When a neutral In vacancy (next to 12 Cu, 3 In and 1 Mg) in MgCu8In3 (space group P3m1) (36-atom cell) is calculated with vdW-DF-cx, the density of states within about 0.4 eV of the Fermi level is 0.328 states/eV per atom.

When Zn substituting for Hg in beta-HgS (space group F-43m) (3.7% Zn) is calculated with SOGGA, the calculated gap between filled and empty levels is 0.000 eV.